{"formula": "Bi2PdO4", "sg": "P4/ncc", "xc": "r2SCANh", "net moment [μB per atom]": 0.00}
{"formula": "W2TeSe3", "sg": "P-6m2", "xc": "r2SCAN+rVV10", "net moment [μB per atom]": 0.00}
{"formula": "Fe3Ga2Te2", "sg": "C2/m", "xc": "DFT (r2SCAN)", "net moment [μB per atom]": 0.00}
{"formula": "KFe12Sn3Sb3", "sg": "P-62m", "xc": "DFT (r2SCAN)", "net moment [μB per atom]": 1.65}
{"formula": "BiAl(BO3)2", "sg": "P-31c", "xc": "DFT (r2SCAN)", "net moment [μB per atom]": 0.00}
{"formula": "orthorhombic TmAlO3", "xc": "hybrid DFT (HSE06)", "remark": "4f moments left out", "net moment [μB per atom]": 0.00}
{"formula": "NASICON-type MgTi4(PO4)6", "xc": "hybrid DFT (HSE06)", "net moment [μB per atom]": 0.00}
{"formula": "LiMg7GeV15O32", "sg": "R3", "xc": "r2SCAN+U", "net moment [μB per atom]": 0.00}
{"formula": "Cu6SeS2", "sg": "P4_12_12", "xc": "DFT (r2SCAN)", "net moment [μB per atom]": 0.00}
{"formula": "BaSr3In2O6Cl2", "sg": "P21", "xc": "r2SCAN+rVV10", "net moment [μB per atom]": 0.00}
{"formula": "Cu2NiSi", "sg": "Cmce", "xc": "DFT (r2SCAN)", "net moment [μB per atom]": 0.00}
{"formula": "Ti9Nb3Sn3C8As3", "sg": "Pm", "xc": "DFT (PBEsol)", "net moment [μB per atom]": 0.00}
{"formula": "ReI3", "sg": "C2/m", "xc": "r2SCAN+rVV10", "net moment [μB per atom]": 0.00}
{"formula": "NaSr7Ir4Nb4O24", "sg": "R3", "xc": "DFT (r2SCAN)", "remark": "the magnetic order is undecided", "net moment [μB per atom]": 0.02}
{"formula": "LaIr4Sb12", "sg": "Im-3", "xc": "r2SCAN+rVV10", "net moment [μB per atom]": 0.00}
{"formula": "GaVSi22O48", "sg": "C2", "xc": "DFT (r2SCAN)", "net moment [μB per atom]": 0.00}
{"formula": "Cs7Ca2H11", "sg": "C2/m", "xc": "r2SCAN+rVV10", "net moment [μB per atom]": 0.00}
{"formula": "Hf2ZrO6", "sg": "P4_2/mnm", "xc": "hybrid DFT (HSE06)", "net moment [μB per atom]": 0.00}
{"formula": "TiSb(PO4)3", "sg": "R-3", "xc": "r2SCAN+U+rVV10", "net moment [μB per atom]": 0.00}
{"formula": "KCuZnTe2", "sg": "I-4m2", "xc": "DFT (r2SCAN)", "net moment [μB per atom]": 0.00}
{"formula": "LiZrTiTaC2S2", "sg": "R3m", "xc": "DFT (r2SCAN)", "net moment [μB per atom]": 0.00}
{"formula": "TiTaVCo3Sn2Bi", "sg": "Cm", "xc": "DFT (r2SCAN)", "net moment [μB per atom]": 0.00}
{"formula": "Sr16PoTe15O64", "sg": "P2", "xc": "DFT (r2SCAN)", "net moment [μB per atom]": 0.00}
{"formula": "Lu2Si3O3N4", "sg": "P-42_1m", "xc": "DFT (r2SCAN)", "net moment [μB per atom]": 0.00}
{"formula": "Ca4H5(NH)(NH2)", "sg": "C2/m", "xc": "DFT (r2SCAN)", "net moment [μB per atom]": 0.00}
{"formula": "C3H6B5P5O20", "sg": "P2_1", "xc": "HSEsol", "net moment [μB per atom]": 0.00}
{"formula": "PbZn8Ge3O16", "sg": "P2", "xc": "DFT (r2SCAN)", "net moment [μB per atom]": 0.00}
{"formula": "LiTl8YCu6F24", "sg": "Pm-3", "xc": "DFT (r2SCAN)", "net moment [μB per atom]": 0.15}
{"formula": "RhMo2O6", "sg": "P4_2/mnm", "xc": "DFT (r2SCAN)", "net moment [μB per atom]": 0.00}
{"formula": "Mg4CuZn4AlSi10P20", "sg": "I-4", "xc": "DFT (r2SCAN)", "net moment [μB per atom]": 0.00}
{"formula": "PbZr2O6", "sg": "P2_1/c", "xc": "DFT (r2SCAN)", "net moment [μB per atom]": 0.00}
{"formula": "NaNb8C6S4", "sg": "P2/m", "xc": "DFT (r2SCAN)", "net moment [μB per atom]": 0.00}